Relaxed structures from a DFT study of these cases:
- tricarbonyl(cycloheptatriene)molybdenum adsorbed on a full inhibitor layer of pyridine (bound by pyridine → C5H4N* + ½ H2; 4.5 per nm²) on bare TiN(100)
- the reaction Mo(cht)(CO)3 → C10H7MoO3* + H* (by C-H scission, on the surface's metal atoms; Mo(cht)(CO)3 = tricarbonyl(cycloheptatriene)molybdenum) at a full inhibitor layer of pyridine (bound by pyridine → C5H4N* + ½ H2; 4.5 per nm²) on bare TiN(100)
- the reaction [C5H4N]* + Mo(cht)(CO)3 → [C5H4N]Mo(cht)(CO)2* + CO (Mo(cht)(CO)3 = tricarbonyl(cycloheptatriene)molybdenum) at a full inhibitor layer of pyridine (bound by pyridine → C5H4N* + ½ H2; 4.5 per nm²) on bare TiN(100)
- the reaction Mo(cht)(CO)3 → Mo(cht)(CO)2* + CO* (Mo(cht)(CO)3 = tricarbonyl(cycloheptatriene)molybdenum) at a full inhibitor layer of pyridine (bound by pyridine → C5H4N* + ½ H2; 4.5 per nm²) on bare TiN(100)
- tricarbonyl(cycloheptatriene)molybdenum adsorbed on a full inhibitor layer of pyridine (bound by pyridine → C5H4N* + ½ H2; 4.5 per nm²), less one molecule per cell, on bare TiN(100)
- the reaction Mo(cht)(CO)3 → Mo(cht)(CO)2* + CO* (and then CO leaves to the gas; Mo(cht)(CO)3 = tricarbonyl(cycloheptatriene)molybdenum) at a full inhibitor layer of pyridine (bound by pyridine → C5H4N* + ½ H2; 4.5 per nm²), less one molecule per cell, on bare TiN(100)
- the reaction Mo(cht)(CO)3 → C10H7MoO3* + H* (by C-H scission, on the surface's metal atoms; Mo(cht)(CO)3 = tricarbonyl(cycloheptatriene)molybdenum) at a full inhibitor layer of pyridine (bound by pyridine → C5H4N* + ½ H2; 4.5 per nm²), less one molecule per cell, on bare TiN(100)
- the reaction [C5H4N]* + Mo(cht)(CO)3 → [C5H4N]Mo(cht)(CO)2* + CO (Mo(cht)(CO)3 = tricarbonyl(cycloheptatriene)molybdenum) at a full inhibitor layer of pyridine (bound by pyridine → C5H4N* + ½ H2; 4.5 per nm²), less one molecule per cell, on bare TiN(100)

They can include metastable forms and reference structures, such as a clean host or a free molecule. Learned potentials proposed many of the starting structures, and made any amorphous part.

A slab (C45H36MoN87O3Ti80), relaxed in r2SCAN+rVV10 with the first 80 atoms held:
252
Lattice="13.3585 0 0 0 13.3585 0 0 0 30" pbc="T T F"
N 0 0 6
N 6.679 0 6
Ti 4.676 0.668 6
Ti 11.355 0.668 6
N 2.672 1.336 6
N 9.351 1.336 6
Ti 0.668 2.004 6
Ti 7.347 2.004 6
N 5.343 2.672 6
N 12.023 2.672 6
Ti 3.34 3.34 6
Ti 10.019 3.34 6
N 1.336 4.008 6
N 8.015 4.008 6
Ti 6.011 4.676 6
Ti 12.691 4.676 6
N 4.008 5.343 6
N 10.687 5.343 6
Ti 2.004 6.011 6
Ti 8.683 6.011 6
N 0 6.679 6
N 6.679 6.679 6
Ti 4.676 7.347 6
Ti 11.355 7.347 6
N 2.672 8.015 6
N 9.351 8.015 6
Ti 0.668 8.683 6
Ti 7.347 8.683 6
N 5.343 9.351 6
N 12.023 9.351 6
Ti 3.34 10.019 6
Ti 10.019 10.019 6
N 1.336 10.687 6
N 8.015 10.687 6
Ti 6.011 11.355 6
Ti 12.691 11.355 6
N 4.008 12.023 6
N 10.687 12.023 6
Ti 2.004 12.691 6
Ti 8.683 12.691 6
Ti 0 0 8.112
Ti 6.679 0 8.112
N 4.676 0.668 8.112
N 11.355 0.668 8.112
Ti 2.672 1.336 8.112
Ti 9.351 1.336 8.112
N 0.668 2.004 8.112
N 7.347 2.004 8.112
Ti 5.343 2.672 8.112
Ti 12.023 2.672 8.112
N 3.34 3.34 8.112
N 10.019 3.34 8.112
Ti 1.336 4.008 8.112
Ti 8.015 4.008 8.112
N 6.011 4.676 8.112
N 12.691 4.676 8.112
Ti 4.008 5.343 8.112
Ti 10.687 5.343 8.112
N 2.004 6.011 8.112
N 8.683 6.011 8.112
Ti 0 6.679 8.112
Ti 6.679 6.679 8.112
N 4.676 7.347 8.112
N 11.355 7.347 8.112
Ti 2.672 8.015 8.112
Ti 9.351 8.015 8.112
N 0.668 8.683 8.112
N 7.347 8.683 8.112
Ti 5.343 9.351 8.112
Ti 12.023 9.351 8.112
N 3.34 10.019 8.112
N 10.019 10.019 8.112
Ti 1.336 10.687 8.112
Ti 8.015 10.687 8.112
N 6.011 11.355 8.112
N 12.691 11.355 8.112
Ti 4.008 12.023 8.112
Ti 10.687 12.023 8.112
N 2.004 12.691 8.112
N 8.683 12.691 8.112
Ti 4.676 0.659 10.24
Ti 11.37 0.674 10.227
N 9.35 1.337 10.25
Ti 7.329 2.007 10.227
N 12.03 2.679 10.249
Ti 10.03 3.348 10.231
N 8.016 4.015 10.245
Ti 5.997 4.679 10.244
Ti 12.72 4.676 10.227
N 4.001 5.329 10.247
N 10.688 5.348 10.245
Ti 8.656 6.033 10.222
N 0.003 6.675 10.243
Ti 4.663 7.309 10.244
Ti 11.349 7.347 10.231
Ti 0.681 8.643 10.204
Ti 7.351 8.68 10.245
N 12.017 9.354 10.235
Ti 3.349 10.013 10.232
Ti 9.986 10.044 10.221
N 1.334 10.687 10.232
Ti 6.026 11.378 10.245
Ti 12.668 11.377 10.213
N 10.681 12.034 10.244
Ti 2.006 12.721 10.227
Ti 8.68 12.672 10.24
N 6.684 0.004 10.255
N 13.357 0.001 10.252
N 2.675 1.338 10.259
Ti 0.663 1.991 10.255
N 5.337 2.67 10.257
Ti 3.338 3.335 10.26
N 1.34 3.996 10.267
Ti 2.011 5.999 10.253
N 6.67 6.675 10.251
N 2.677 8.006 10.255
N 9.351 8.026 10.25
N 5.343 9.345 10.26
N 8.003 10.684 10.261
N 4.009 12.018 10.251
N 4.69 0.662 12.237
Ti 9.359 1.348 12.237
Ti 10.692 5.359 12.233
N 0.645 8.724 12.237
Ti 12.022 9.352 12.212
Ti 1.342 10.683 12.203
N 11.343 0.707 12.293
N 0.687 1.96 12.319
N 7.394 2.042 12.261
Ti 8.04 4.018 12.348
N 5.985 4.646 12.294
N 12.678 4.72 12.278
N 2.009 5.982 12.317
N 8.723 6.043 12.262
N 7.307 8.648 12.293
Ti 5.328 9.341 12.251
N 10.048 10.047 12.283
N 12.707 11.315 12.263
N 1.961 12.661 12.287
Ti 6.694 0.012 12.434
Ti 2.682 1.305 12.449
Ti 5.348 2.669 12.381
Ti 12.016 2.685 12.42
N 3.332 3.31 12.417
N 10.024 3.353 12.41
Ti 1.327 3.988 12.396
Ti 6.67 6.662 12.427
Ti 13.355 6.691 12.409
N 4.673 7.347 12.408
N 11.353 7.358 12.407
Ti 2.661 8.007 12.371
Ti 9.361 8.038 12.366
N 3.328 10.015 12.401
Ti 7.991 10.677 12.44
N 6.01 11.349 12.428
Ti 4.005 12.005 12.363
Ti 10.675 12.021 12.413
N 8.685 12.7 12.414
Ti 13.331 13.341 12.38
Ti 3.992 5.334 12.472
H 3.958 5.292 14.24
N 5.799 2.063 14.427
N 7.845 4.734 14.402
C 7.131 5.905 14.446
C 0.65 7.253 14.443
N 1.877 7.859 14.422
N 9.096 8.746 14.441
N 3.67 12.617 14.412
C 3.133 0.515 14.479
C 6.505 0.888 14.452
C 12.73 3.089 14.463
N 0.593 3.71 14.456
C 8.277 9.847 14.47
C 11.423 12.318 14.451
N 12.655 12.913 14.45
H 8.952 3.286 15.369
H 4.999 3.686 15.409
H 3.344 8.936 15.396
H 4.439 10.949 15.36
H 0.916 0.248 15.51
C 5.574 2.77 15.539
C 8.401 4.213 15.5
H 2.148 4.594 15.477
H 10.199 7.331 15.454
C 2.355 8.504 15.493
C 4.002 11.93 15.512
C 1.187 4.096 15.592
C 13.281 7.304 15.637
C 9.552 8.196 15.569
C 13.315 13.118 15.594
C 7.067 0.499 15.671
H 11.184 2.31 15.731
C 12.135 2.835 15.702
C 6.919 6.487 15.696
H 12.326 6.793 15.689
C 7.783 10.245 15.716
H 9.901 11.471 15.692
C 10.876 11.94 15.678
H 7.692 12.973 15.702
C 2.993 1.078 15.751
H 2.603 2.085 15.838
H 6.336 7.4 15.764
H 7.042 11.035 15.761
C 8.278 4.81 16.744
C 0.38 8.027 16.732
C 1.625 8.645 16.662
C 6.839 1.225 16.834
C 6.055 2.368 16.773
C 0.619 3.865 16.836
C 7.504 5.959 16.841
C 9.193 8.66 16.826
C 3.827 12.442 16.785
C 12.816 12.734 16.828
C 3.326 0.375 16.901
C 12.752 3.213 16.889
C 8.242 9.668 16.897
C 11.566 12.133 16.87
H 4.889 5.274 17.238
H 2.733 6.258 17.239
O 5.037 9.3 17.219
H 2.032 9.215 17.487
H 8.764 4.369 17.606
H 13.129 8.119 17.625
H 4.106 11.849 17.647
H 5.83 2.953 17.654
H 1.134 4.187 17.732
H 9.592 8.19 17.715
H 0.045 12.912 17.72
H 7.265 0.899 17.778
H 12.285 2.999 17.845
H 7.371 6.457 17.796
H 11.134 11.813 17.813
H 3.204 0.832 17.877
H 7.866 9.999 17.858
C 4.817 8.534 18.07
C 4.425 5.372 18.213
C 3.104 5.967 18.214
H 1.39 6.821 19.049
H 6.217 4.725 19.091
C 5.209 5.058 19.318
C 2.313 6.309 19.298
Mo 4.526 7.32 19.544
C 6.363 7.881 19.964
O 7.459 8.23 20.1
C 3.864 8.949 20.478
C 4.903 5.152 20.713
C 2.547 6.107 20.702
O 3.48 9.921 20.96
C 3.727 5.658 21.301
H 5.718 4.929 21.388
H 1.797 6.516 21.366
H 3.749 5.72 22.384

A slab (C45H36MoN87O3Ti80, net moment 1.1 μB), relaxed in r2SCAN+rVV10 with the first 80 atoms held:
252
Lattice="13.3585 0 0 0 13.3585 0 0 0 30" pbc="T T F"
N 0 0 6
N 6.679 0 6
Ti 4.676 0.668 6
Ti 11.355 0.668 6
N 2.672 1.336 6
N 9.351 1.336 6
Ti 0.668 2.004 6
Ti 7.347 2.004 6
N 5.343 2.672 6
N 12.023 2.672 6
Ti 3.34 3.34 6
Ti 10.019 3.34 6
N 1.336 4.008 6
N 8.015 4.008 6
Ti 6.011 4.676 6
Ti 12.691 4.676 6
N 4.008 5.343 6
N 10.687 5.343 6
Ti 2.004 6.011 6
Ti 8.683 6.011 6
N 0 6.679 6
N 6.679 6.679 6
Ti 4.676 7.347 6
Ti 11.355 7.347 6
N 2.672 8.015 6
N 9.351 8.015 6
Ti 0.668 8.683 6
Ti 7.347 8.683 6
N 5.343 9.351 6
N 12.023 9.351 6
Ti 3.34 10.019 6
Ti 10.019 10.019 6
N 1.336 10.687 6
N 8.015 10.687 6
Ti 6.011 11.355 6
Ti 12.691 11.355 6
N 4.008 12.023 6
N 10.687 12.023 6
Ti 2.004 12.691 6
Ti 8.683 12.691 6
Ti 0 0 8.112
Ti 6.679 0 8.112
N 4.676 0.668 8.112
N 11.355 0.668 8.112
Ti 2.672 1.336 8.112
Ti 9.351 1.336 8.112
N 0.668 2.004 8.112
N 7.347 2.004 8.112
Ti 5.343 2.672 8.112
Ti 12.023 2.672 8.112
N 3.34 3.34 8.112
N 10.019 3.34 8.112
Ti 1.336 4.008 8.112
Ti 8.015 4.008 8.112
N 6.011 4.676 8.112
N 12.691 4.676 8.112
Ti 4.008 5.343 8.112
Ti 10.687 5.343 8.112
N 2.004 6.011 8.112
N 8.683 6.011 8.112
Ti 0 6.679 8.112
Ti 6.679 6.679 8.112
N 4.676 7.347 8.112
N 11.355 7.347 8.112
Ti 2.672 8.015 8.112
Ti 9.351 8.015 8.112
N 0.668 8.683 8.112
N 7.347 8.683 8.112
Ti 5.343 9.351 8.112
Ti 12.023 9.351 8.112
N 3.34 10.019 8.112
N 10.019 10.019 8.112
Ti 1.336 10.687 8.112
Ti 8.015 10.687 8.112
N 6.011 11.355 8.112
N 12.691 11.355 8.112
Ti 4.008 12.023 8.112
Ti 10.687 12.023 8.112
N 2.004 12.691 8.112
N 8.683 12.691 8.112
Ti 4.676 0.659 10.24
Ti 11.37 0.673 10.226
N 9.35 1.336 10.25
Ti 7.329 2.007 10.226
N 12.03 2.679 10.249
Ti 10.03 3.348 10.23
N 8.016 4.014 10.245
Ti 5.997 4.679 10.244
Ti 12.72 4.676 10.227
N 4.001 5.329 10.247
N 10.688 5.348 10.245
Ti 8.656 6.033 10.223
N 0.003 6.675 10.243
Ti 4.663 7.309 10.244
Ti 11.349 7.347 10.231
Ti 0.681 8.643 10.204
Ti 7.351 8.68 10.245
N 12.017 9.354 10.235
Ti 3.349 10.013 10.232
Ti 9.986 10.043 10.221
N 1.334 10.687 10.232
Ti 6.026 11.378 10.245
Ti 12.668 11.377 10.213
N 10.681 12.034 10.244
Ti 2.006 12.721 10.227
Ti 8.68 12.672 10.24
N 6.684 0.004 10.255
N 13.357 0.002 10.252
N 2.675 1.338 10.258
Ti 0.663 1.991 10.255
N 5.337 2.67 10.257
Ti 3.338 3.335 10.26
N 1.34 3.996 10.267
Ti 2.011 5.999 10.254
N 6.67 6.675 10.251
N 2.677 8.006 10.254
N 9.351 8.026 10.25
N 5.343 9.345 10.26
N 8.003 10.684 10.261
N 4.009 12.018 10.25
N 4.69 0.662 12.236
Ti 9.359 1.347 12.237
Ti 10.692 5.358 12.232
N 0.645 8.724 12.237
Ti 12.022 9.352 12.212
Ti 1.342 10.683 12.203
N 11.343 0.707 12.293
N 0.687 1.96 12.319
N 7.394 2.042 12.261
Ti 8.04 4.018 12.348
N 5.985 4.646 12.294
N 12.678 4.72 12.278
N 2.009 5.982 12.317
N 8.723 6.043 12.262
N 7.307 8.648 12.293
Ti 5.328 9.341 12.251
N 10.047 10.047 12.283
N 12.707 11.315 12.263
N 1.961 12.661 12.287
Ti 6.694 0.012 12.433
Ti 2.681 1.305 12.449
Ti 5.348 2.668 12.38
Ti 12.015 2.685 12.419
N 3.332 3.31 12.417
N 10.024 3.353 12.41
Ti 1.327 3.988 12.396
Ti 6.67 6.662 12.426
Ti 13.355 6.691 12.409
N 4.673 7.347 12.408
N 11.353 7.358 12.407
Ti 2.661 8.007 12.37
Ti 9.361 8.038 12.366
N 3.328 10.015 12.401
Ti 7.991 10.677 12.441
N 6.01 11.349 12.428
Ti 4.005 12.006 12.363
Ti 10.675 12.021 12.413
N 8.685 12.7 12.415
Ti 13.332 13.341 12.38
Ti 3.992 5.334 12.472
H 3.958 5.293 14.242
N 5.8 2.062 14.426
N 7.844 4.735 14.403
C 7.133 5.907 14.445
C 0.65 7.255 14.444
N 1.876 7.863 14.421
N 9.098 8.746 14.441
N 3.672 12.619 14.411
N 12.655 12.914 14.45
C 3.134 0.517 14.479
C 6.506 0.887 14.451
C 12.727 3.088 14.462
N 0.59 3.709 14.457
C 8.279 9.848 14.472
C 11.423 12.319 14.451
H 8.95 3.287 15.371
H 5 3.685 15.408
H 10.207 7.333 15.449
H 3.336 8.955 15.388
H 4.445 10.953 15.358
H 0.916 0.25 15.509
C 5.575 2.769 15.538
C 8.401 4.215 15.501
H 2.144 4.591 15.481
C 2.349 8.52 15.487
C 4.005 11.933 15.511
C 1.182 4.093 15.594
C 13.28 7.312 15.637
C 9.559 8.197 15.567
C 13.315 13.121 15.593
C 7.07 0.499 15.67
H 11.179 2.307 15.726
C 12.13 2.833 15.699
C 6.926 6.493 15.694
H 12.326 6.799 15.692
C 7.79 10.245 15.72
H 9.901 11.475 15.694
C 10.875 11.943 15.679
H 7.696 12.973 15.701
C 2.993 1.079 15.751
H 2.602 2.086 15.838
H 6.347 7.409 15.76
H 7.049 11.035 15.767
C 8.284 4.816 16.744
C 0.374 8.047 16.727
C 1.616 8.67 16.653
C 6.842 1.225 16.833
C 6.057 2.368 16.772
C 0.612 3.862 16.837
C 7.513 5.968 16.84
C 9.206 8.662 16.825
C 3.83 12.443 16.785
C 12.816 12.739 16.828
C 3.327 0.375 16.901
C 12.744 3.209 16.887
C 8.255 9.669 16.899
C 11.566 12.138 16.87
H 4.867 5.299 17.193
H 2.708 6.258 17.212
O 5.039 9.303 17.193
H 2.018 9.251 17.474
H 8.771 4.376 17.605
H 13.12 8.145 17.618
H 4.109 11.851 17.646
H 5.833 2.953 17.654
H 1.125 4.18 17.735
H 9.612 8.194 17.713
H 0.045 12.919 17.72
H 7.269 0.901 17.777
H 12.277 2.994 17.843
H 7.386 6.471 17.793
H 11.134 11.82 17.814
H 3.204 0.832 17.878
H 7.883 10.002 17.862
C 4.826 8.539 18.045
C 4.409 5.391 18.172
C 3.093 5.97 18.184
H 6.214 4.739 19.031
H 1.375 6.812 19.04
C 5.207 5.066 19.268
C 2.304 6.309 19.281
Mo 4.518 7.336 19.524
C 6.338 7.895 20.002
O 7.427 8.238 20.194
C 3.84 8.963 20.432
C 4.904 5.145 20.667
C 2.557 6.112 20.673
O 3.443 9.932 20.914
H 5.722 4.901 21.333
C 3.746 5.653 21.271
H 1.812 6.515 21.346
H 3.775 5.711 22.353

A slab (C45H36MoN87O3Ti80), relaxed in r2SCAN+rVV10 with the first 80 atoms held:
252
Lattice="13.3585 0 0 0 13.3585 0 0 0 30" pbc="T T F"
N 0 0 6
N 6.679 0 6
Ti 4.676 0.668 6
Ti 11.355 0.668 6
N 2.672 1.336 6
N 9.351 1.336 6
Ti 0.668 2.004 6
Ti 7.347 2.004 6
N 5.343 2.672 6
N 12.023 2.672 6
Ti 3.34 3.34 6
Ti 10.019 3.34 6
N 1.336 4.008 6
N 8.015 4.008 6
Ti 6.011 4.676 6
Ti 12.691 4.676 6
N 4.008 5.343 6
N 10.687 5.343 6
Ti 2.004 6.011 6
Ti 8.683 6.011 6
N 0 6.679 6
N 6.679 6.679 6
Ti 4.676 7.347 6
Ti 11.355 7.347 6
N 2.672 8.015 6
N 9.351 8.015 6
Ti 0.668 8.683 6
Ti 7.347 8.683 6
N 5.343 9.351 6
N 12.023 9.351 6
Ti 3.34 10.019 6
Ti 10.019 10.019 6
N 1.336 10.687 6
N 8.015 10.687 6
Ti 6.011 11.355 6
Ti 12.691 11.355 6
N 4.008 12.023 6
N 10.687 12.023 6
Ti 2.004 12.691 6
Ti 8.683 12.691 6
Ti 0 0 8.112
Ti 6.679 0 8.112
N 4.676 0.668 8.112
N 11.355 0.668 8.112
Ti 2.672 1.336 8.112
Ti 9.351 1.336 8.112
N 0.668 2.004 8.112
N 7.347 2.004 8.112
Ti 5.343 2.672 8.112
Ti 12.023 2.672 8.112
N 3.34 3.34 8.112
N 10.019 3.34 8.112
Ti 1.336 4.008 8.112
Ti 8.015 4.008 8.112
N 6.011 4.676 8.112
N 12.691 4.676 8.112
Ti 4.008 5.343 8.112
Ti 10.687 5.343 8.112
N 2.004 6.011 8.112
N 8.683 6.011 8.112
Ti 0 6.679 8.112
Ti 6.679 6.679 8.112
N 4.676 7.347 8.112
N 11.355 7.347 8.112
Ti 2.672 8.015 8.112
Ti 9.351 8.015 8.112
N 0.668 8.683 8.112
N 7.347 8.683 8.112
Ti 5.343 9.351 8.112
Ti 12.023 9.351 8.112
N 3.34 10.019 8.112
N 10.019 10.019 8.112
Ti 1.336 10.687 8.112
Ti 8.015 10.687 8.112
N 6.011 11.355 8.112
N 12.691 11.355 8.112
Ti 4.008 12.023 8.112
Ti 10.687 12.023 8.112
N 2.004 12.691 8.112
N 8.683 12.691 8.112
Ti 4.685 0.662 10.227
Ti 11.37 0.67 10.224
N 9.352 1.336 10.247
Ti 0.66 1.989 10.248
Ti 7.333 2.009 10.22
N 12.026 2.677 10.243
Ti 3.326 3.301 10.25
Ti 10.021 3.352 10.23
N 8.022 4.018 10.241
Ti 6.028 4.668 10.227
Ti 12.714 4.67 10.225
N 10.685 5.35 10.244
Ti 1.976 6.005 10.226
Ti 8.654 6.041 10.22
N 6.668 6.68 10.249
N 13.354 6.68 10.236
Ti 11.356 7.349 10.227
Ti 4.676 7.355 10.248
N 9.348 8.029 10.247
Ti 0.69 8.663 10.221
N 12.019 9.356 10.241
Ti 3.342 10.014 10.246
Ti 9.987 10.044 10.225
Ti 12.685 11.369 10.224
N 10.686 12.032 10.243
Ti 2.006 12.709 10.245
Ti 8.678 12.671 10.237
N 6.687 13.356 10.249
N 2.673 1.326 10.257
N 5.338 2.671 10.25
N 1.336 3.991 10.256
N 4.002 5.331 10.254
N 2.676 8.005 10.258
Ti 7.337 8.687 10.261
N 5.338 9.353 10.283
N 1.34 10.687 10.251
N 8.004 10.682 10.269
Ti 6.022 11.353 10.262
N 4.012 12.018 10.252
N 0 13.356 10.253
N 4.705 0.684 12.207
Ti 9.362 1.355 12.234
N 7.395 2.051 12.243
Ti 4.003 5.315 12.235
Ti 10.689 5.354 12.23
Ti 12.025 9.36 12.221
N 11.339 0.711 12.282
N 0.682 1.955 12.307
Ti 8.025 4.035 12.349
N 5.983 4.645 12.292
N 12.674 4.718 12.276
N 2.006 5.952 12.265
N 8.719 6.046 12.26
N 7.306 8.649 12.312
N 0.657 8.707 12.276
N 10.05 10.047 12.283
Ti 1.354 10.68 12.311
N 12.7 11.321 12.268
N 1.973 12.664 12.297
Ti 6.721 0.018 12.411
Ti 5.342 2.654 12.374
Ti 12.003 2.69 12.403
N 3.334 3.327 12.445
N 10.02 3.357 12.41
Ti 1.323 3.985 12.38
Ti 6.657 6.671 12.419
Ti 13.331 6.709 12.402
N 4.654 7.309 12.404
N 11.351 7.358 12.41
Ti 2.651 7.963 12.372
Ti 9.363 8.028 12.356
Ti 5.295 9.339 12.372
N 3.326 10.017 12.356
N 6.016 11.36 12.432
Ti 4.038 12.036 12.366
Ti 10.673 12.026 12.411
N 8.69 12.701 12.414
Ti 13.33 13.341 12.38
Ti 2.666 1.302 12.452
Ti 7.995 10.665 12.46
C 6.642 0.927 14.414
N 5.853 2.049 14.442
C 12.693 3.077 14.441
N 7.837 4.795 14.418
C 0.691 7.044 14.447
N 2.019 7.393 14.44
N 9.138 8.705 14.416
C 11.405 12.382 14.441
N 3.919 12.76 14.356
N 12.637 12.977 14.447
C 3.172 0.521 14.46
N 0.593 3.629 14.452
C 7.09 5.948 14.458
C 8.354 9.829 14.504
O 1.379 10.692 14.555
O 4.887 9.289 14.662
H 5.532 11.718 15.125
H 10.284 7.252 15.32
H 9.037 3.43 15.39
H 3.835 7.36 15.418
C 4.65 12.272 15.416
H 0.856 0.386 15.523
H 5.027 3.604 15.521
H 2.212 4.307 15.53
C 8.438 4.327 15.516
C 2.771 7.202 15.531
C 9.667 8.128 15.498
C 2.03 10.855 15.522
H 8.074 13.142 15.529
C 7.383 0.62 15.562
C 5.685 2.74 15.574
C 1.221 3.867 15.603
C 4.28 9.777 15.561
C 13.244 13.273 15.599
C 2.994 1.07 15.747
H 11.093 2.362 15.674
C 12.08 2.816 15.667
C 6.869 6.539 15.704
H 12.398 6.515 15.709
C 0.098 6.75 15.676
H 9.841 11.614 15.671
C 10.808 12.094 15.667
H 6.278 7.447 15.759
C 7.998 10.241 15.794
H 2.376 1.948 15.859
H 7.323 11.082 15.913
C 7.235 1.355 16.732
C 2.234 6.802 16.743
C 4.527 12.828 16.708
C 6.332 2.41 16.753
C 0.657 3.585 16.839
C 8.296 4.928 16.757
C 0.857 6.654 16.836
C 9.431 8.594 16.779
C 12.68 13 16.835
C 3.616 0.545 16.854
C 12.733 3.061 16.871
C 7.463 6.034 16.857
C 8.54 9.647 16.928
Mo 3.417 10.791 16.941
C 11.434 12.394 16.871
H 5.318 12.696 17.433
H 7.811 1.103 17.618
H 6.166 3.005 17.642
H 8.805 4.513 17.618
H 2.888 6.658 17.595
H 9.898 8.111 17.628
H 1.217 3.789 17.744
H 13.205 13.277 17.739
H 3.498 1.01 17.828
H 12.255 2.828 17.817
H 0.391 6.406 17.783
H 7.304 6.525 17.811
H 0.739 10.726 17.838
H 10.958 12.155 17.817
H 8.275 10.006 17.916
H 1.774 8.644 18.046
C 4.993 10.038 17.977
O 5.844 9.38 18.401
C 1.643 10.682 18.435
H 1.659 12.81 18.53
C 2.286 9.439 18.57
C 2.145 11.923 18.918
H 3.688 8.119 19.499
C 2.997 8.919 19.799
C 3.108 12.137 19.899
H 3.348 13.178 20.098
H 2.24 8.399 20.41
C 3.743 9.841 20.704
C 3.784 11.195 20.723
H 4.345 9.328 21.45
H 4.43 11.637 21.477
